{"formula": "OH adsorbed on Hf/N-terminated HfN(100)", "case": "periodic surface cell of 1.03 square nanometres", "xc": "rev-vdW-DF2", "remark": "the program warned about an electronic state", "work function of the adsorbate-covered surface at 1.0 per nm² [eV]": 2.94, "average net Bader charge on each adsorbate at 1.0 nm^-2 [e]": -0.68, "work function of the adsorbate-covered surface at 3.9 per nm² [eV]": 3.81, "average net Bader charge on each adsorbate at 3.9 nm^-2 [e]": -0.64, "work function of the adsorbate-covered surface at 5.8 per nm² [eV]": 4.03, "average net Bader charge on each adsorbate at 5.8 nm^-2 [e]": -0.63}
{"formula": "nickel monosilicide", "sg": "Pnma, no. 62", "case": "unsupported 0.77-nm-thick nanosheet with (100) faces, made, 12 atomic planes, both surfaces ending in Si 0.87 Å above the adjacent Ni plane as cut", "xc": "RPBE on rescaled r2SCAN geometries", "remark": "this method missed its lab check on elements' work functions", "electron work function [eV]": 4.72}